First-principles data

MgNiRh4Al2 (space group P4/mmm) was studied in DFT (r2SCAN), where its formation energy from the elements equals -0.7 eV/atom.
NiGa5 (space group I4/mcm) was studied in DFT (r2SCAN), where its formation energy from the elements equals -0.2 eV/atom.